The reaction HfCp(NMe2)3 → Hf(C5H5)(NMe2)2* + NMe2* (HfCp(NMe2)3 = (cyclopentadienyl)tris(dimethylamido)hafnium) at a full inhibitor layer of butanoic acid (bound by nPrCOOH → C4H7O2* + ½ H2; 6.1 per nm²), less one molecule per cell, on bare Cu(111) (1.48 nm² cell) was studied in rev-vdW-DF2//r2SCAN+rVV10 (remark: not checked against measurements; a higher saddle may lie on the way; a surface atom is drawn up, over an unknown barrier; an unconfirmed saddle), where its apparent activation energy relative to the separated reactants equals 2.64 eV, its activation energy from the adsorbed state equals 3.16 eV and its ΔE_TS = E_TS(with inhibitor) − E_TS(without inhibitor), best site on each surface equals 2.83 eV.
The reaction O-[C2H6ClSi]* + Hf(NMe2)4 → O-Hf(NMe2)3* + [C2H6ClSi]NMe2 (Hf(NMe2)4 = tetrakis(dimethylamido)hafnium) at a full inhibitor layer of dichlorodimethylsilane (bound by SiMe2Cl2 + H* → SiC2H6Cl* + HCl; 3.3 per nm²) on amorphous HfO2 with 6.7 OH per nm² (1.19 nm² cell) was studied in r2SCAN+rVV10 (remark: not checked against measurements; a higher saddle may lie on the way; an unconfirmed saddle; one patch of a glass that a learned potential made), where its apparent activation energy relative to the separated reactants equals 0.83 eV and its activation energy from the adsorbed state equals 1.57 eV.
The reaction Ru(tmm)(CO)3 → C7H5O3Ru* + H* (by C-H scission, and then H2O leaves to the gas; Ru(tmm)(CO)3 = tricarbonyl(trimethylenemethane)ruthenium) at a full inhibitor layer of butylphosphonic acid (bound by BuPO3H2 → PC4H10O3* + H*; 2.8 per nm²), less one molecule per cell, on model of the native oxide film on cobalt, wurtzite CoO(0001) with bridging OH at a surface density of 5.7 nm⁻² (1.40 nm² cell) was studied in rev-vdW-DF2//r2SCAN+rVV10 (remark: not checked against measurements; this method nearly closes the oxide's gap), where its ΔE_rxn (separated reactants → adsorbed products) equals 0.35 eV and its E(separated products) − E(separated reactants) equals 1.00 eV.
MoCl5 adsorbed on a full inhibitor layer of octylphosphonic acid (bound by OctPO3H2 + OH* → PC8H18O3* + H2O; 4.1 per nm²) on a-SiO₂ with a surface OH coverage of 4.1 per nm² (1.45 nm² cell) was studied in r2SCAN+rVV10 (remark: one patch of a glass that a learned potential made; the slab has a lower form), where its shortest Cl–H distance between the molecule and an inhibitor (Cl in the molecule, H in the inhibitor) equals 2.91 Å, its height of the precursor's Mo relative to the undisturbed layer's topmost non-H atom equals 0.4 Å and its net molecular charge in the adsorbed state (Bader partitioning) equals -0.01 e.
Within RPBE//r2SCAN+rVV10, the reaction C3H7O* + H2O → iPrOH + OH* at a full inhibitor layer of isopropanol (bound by iPrOH → C3H7O* + ½ H2; 3.8 per nm²) on bare Ru(0001) (1.57 nm² cell) (remark: r2SCAN+rVV10 missed its lab check on layers' densities and losses; a structure isn't fully relaxed) is found to have a ΔE_rxn (separated reactants → adsorbed products) of 0.34 eV, an E(separated products) − E(separated reactants) of -0.36 eV and an energy required to desorb the gaseous product of -0.70 eV.
Bis(ethylcyclopentadienyl)ruthenium adsorbed on a full inhibitor layer of 3-hexyne (bound by hexyne + H* → C6H11*; 2.8 per nm²), less one molecule per cell, on Cu2O(100) with 5.6 bridging OH per nm² (a model of copper's native oxide) (1.43 nm² cell) was studied in transition-state theory on HSE06-D3(BJ)//r2SCAN+rVV10 (remark: not checked against measurements; with estimated vibrations), where its Arrhenius desorption activation energy of the intact molecule at 250 °C equals 1.09 eV, its log10 of the molecular desorption rate constant in s⁻¹ at 150 °C equals 5.2, its log10 of the molecular desorption rate constant in s⁻¹ at 250 °C equals 7.7 and its log10 of the molecular desorption rate constant in s⁻¹ at 350 °C equals 9.4.
Within transition-state theory on r2SCAN+rVV10, the reaction WF6 → WF5* + F* at a full inhibitor layer of bis(dimethylamino)dimethylsilane (bound by SiMe2(NMe2)2 → SiC4H12N* + C2H6N*; 1.3 per nm²), less one molecule per cell, on bare W(110) (1.48 nm² cell, gas at 10 Pa) (remark: not checked against measurements; other bonds change too; with estimated vibrations) is found to have a log10 of the net turnover frequency in s⁻¹ at 250 °C, neglecting competing reactions of 4.1, a log10 of the net turnover frequency in s⁻¹ at 400 °C, neglecting competing reactions of 4.1 and a log10 of the net turnover frequency in s⁻¹ at 550 °C, neglecting competing reactions of 4.0.
The reaction Ru(tmm)(CO)3 → Ru(tmm)(CO)2* + CO* (Ru(tmm)(CO)3 = tricarbonyl(trimethylenemethane)ruthenium) at a full inhibitor layer of dichlorodimethylsilane (bound by SiMe2Cl2 → SiC2H6Cl* + Cl*; 1.7 per nm²), less one molecule per cell, on bare TiN(100) (1.78 nm² cell, gas at 10 Pa) was studied in transition-state theory on optB88-vdW//r2SCAN+rVV10 (remark: not checked against measurements; from a constrained structure, not a true saddle; with estimated vibrations), where its log10 of the reverse rate constant in s⁻¹ at 250 °C equals 10.1.